At the DFT (r2SCAN) level, MgCu9In2 (R-3m) shows a nearest-neighbour spacing d(Cu–Cu) of 2.45 angstrom, a distance between the nearest copper and indium atoms of 2.82 angstrom and a distance between the nearest magnesium and copper atoms of 2.86 angstrom.
At the DFT (r2SCAN) level, Sc₆CoTe₂ (P6̄2m) shows a distance between the nearest scandium and cobalt atoms of 2.62 angstrom and a distance between the nearest scandium and tellurium atoms of 3.03 angstrom.
According to r²SCAN+U, chiolite-type Na₅Cr₃F₁₄ has a distance between the nearest chromium and fluorine atoms of 1.89 angstrom and a distance between the nearest sodium and fluorine atoms of 2.22 angstrom.
At the DFT (r2SCAN) level, Mg3PdIn (C2/m) shows a distance between the nearest magnesium and palladium atoms of 2.67 angstrom and a distance between the nearest palladium and indium atoms of 2.73 angstrom.
At the r²SCAN+rVV10 level, KAuBr2 (R-3m) shows a distance between the nearest gold and bromine atoms of 2.39 angstrom and a distance between the nearest potassium and bromine atoms of 3.24 angstrom.
At the r²SCAN+U level, K₂FeP₂O₆ (C2/m) shows a distance between the nearest phosphorus and oxygen atoms of 1.52 angstrom, a distance between the nearest iron and oxygen atoms of 2.12 angstrom and a distance between the nearest potassium and oxygen atoms of 2.78 angstrom.
At the DFT (r2SCAN) level, CaAgZnSi₂ (I4̄m2) shows a nearest-neighbour spacing d(Si–Si) of 2.31 angstrom, a distance between the nearest silver and silicon atoms of 2.56 angstrom, a distance between the nearest zinc and silicon atoms of 2.56 angstrom and a distance between the nearest calcium and silicon atoms of 3.18 angstrom.
According to r²SCAN+U, TbMn₂O₅ (Pbam) has a distance between the nearest manganese and oxygen atoms of 1.87 angstrom and a distance between the nearest terbium and oxygen atoms of 2.33 angstrom.
At the r²SCAN+rVV10 level, zirconium(IV) telluride (ZrTe₂) (R3̄m) shows a distance between the nearest zirconium and tellurium atoms of 2.91 angstrom.
At the DFT (r2SCAN) level, Cs₃Pb₄F₁₂ (Im3̄m) shows a distance between the nearest lead and fluorine atoms of 2.38 angstrom and a distance between the nearest cesium and fluorine atoms of 3.20 angstrom.
According to r²SCAN+rVV10, C₈H₁₆Br₂S₂Se (C2/c) has a distance between the nearest carbon and hydrogen atoms of 1.09 angstrom, a distance between the nearest carbon and sulfur atoms of 1.83 angstrom, a distance between the nearest selenium and sulfur atoms of 2.57 angstrom and a distance between the nearest selenium and bromine atoms of 2.58 angstrom.
According to r²SCAN+rVV10, NaSnAsSe₃ (P2₁/m) has a distance between the nearest arsenic and selenium atoms of 2.44 angstrom, a distance between the nearest tin and selenium atoms of 2.77 angstrom and a distance between the nearest sodium and selenium atoms of 2.91 angstrom.
According to DFT (r2SCAN), Ba₆Ga₅O (R3̄c) has a nearest-neighbour spacing d(Ga–Ga) of 2.72 angstrom and a distance between the nearest barium and oxygen atoms of 2.76 angstrom.
At the DFT (r2SCAN) level, RhPt₃B (Immm) shows a distance between the nearest platinum and boron atoms of 2.04 angstrom and a distance between the nearest rhodium and boron atoms of 2.12 angstrom.
At the r²SCAN+rVV10 level, Zr2AsS2 (R-3m) shows a distance between the nearest zirconium and sulfur atoms of 2.57 angstrom and a distance between the nearest zirconium and arsenic atoms of 2.72 angstrom.
At the DFT (r2SCAN) level, Ag₃Zn₂Ga₄ (P3m1) shows a distance between the nearest zinc and gallium atoms of 2.46 angstrom, a distance between the nearest silver and zinc atoms of 2.71 angstrom, a nearest-neighbour spacing d(Ga–Ga) of 2.74 angstrom and a distance between the nearest silver and gallium atoms of 2.79 angstrom.
At the DFT (r2SCAN) level, CaFe4Sn6 (Fmm2) shows a nearest-neighbour spacing d(Fe–Fe) of 2.47 angstrom, a distance between the nearest iron and tin atoms of 2.57 angstrom and a distance between the nearest calcium and tin atoms of 3.28 angstrom.
At the r²SCAN+rVV10 level, C₁₀H₆Br₆HgN₂ (C2/m) shows a distance between the nearest carbon and hydrogen atoms of 1.08 angstrom, a distance between the nearest carbon and nitrogen atoms of 1.33 angstrom, a nearest-neighbour spacing d(C–C) of 1.39 angstrom, a distance between the nearest carbon and bromine atoms of 1.89 angstrom, a distance between the nearest mercury and nitrogen atoms of 2.45 angstrom and a distance between the nearest hydrogen and bromine atoms of 2.70 angstrom.
According to DFT (r2SCAN), distorted inverse spinel lithium copper vanadate has a distance between the nearest vanadium and oxygen atoms of 1.67 angstrom, a distance between the nearest copper and oxygen atoms of 1.96 angstrom and a distance between the nearest lithium and oxygen atoms of 2.08 angstrom.
At the DFT (r2SCAN) level, Li₂ReH₉ (Cm) shows a distance between the nearest rhenium and hydrogen atoms of 1.65 angstrom and a distance between the nearest lithium and hydrogen atoms of 1.98 angstrom.
At the r²SCAN+rVV10 level, Tl₃BiPu₂Te₆ (C2/m) shows a distance between the nearest plutonium and tellurium atoms of 3.14 angstrom, a distance between the nearest bismuth and tellurium atoms of 3.15 angstrom and a distance between the nearest thallium and tellurium atoms of 3.41 angstrom.
According to DFT (r2SCAN), RbUPuO₆ (C2/m) has a distance between the nearest uranium and oxygen atoms of 2.02 angstrom, a distance between the nearest plutonium and oxygen atoms of 2.09 angstrom and a distance between the nearest rubidium and oxygen atoms of 3.14 angstrom.
At the DFT (r2SCAN) level, RbHgF₄ (C2/c) shows a distance between the nearest mercury and fluorine atoms of 2.05 angstrom and a distance between the nearest rubidium and fluorine atoms of 2.78 angstrom.
At the DFT (r2SCAN) level, Na₂SrThO₄ (P2/m) shows a distance between the nearest thorium and oxygen atoms of 2.27 angstrom, a distance between the nearest sodium and oxygen atoms of 2.49 angstrom and a distance between the nearest strontium and oxygen atoms of 2.50 angstrom.